PET-MAD-S 1.6 (machine-learned potential) gives monoclinic Ca2FeCo3Si2P2 in No. 5 (+1.2% equibiaxial strain in (001)) (remark: without LO-TO splitting) a highest zone-center phonon frequency of 392 cm-1.